First-principles data

[ωB97X-D3(BJ)] gaseous SiCl2BrI⁺, doublet, cation of: bromodichloroiodosilane: Hirshfeld atomic spin population of bromine = 0.29, Hirshfeld atomic spin population of iodine = 0.71